When Nb2AsP (100) in #44 (6.7 Å film) is calculated with LDA, the density of electronic states g(E) within roughly 0.2 eV on either side of the Fermi level is 0.696 states/eV per atom.
When AuAg9Bi2 in #65 is calculated with rSCAN, the density of electronic states g(E) within roughly 0.4 eV on either side of the Fermi level is 0.286 states/eV per atom.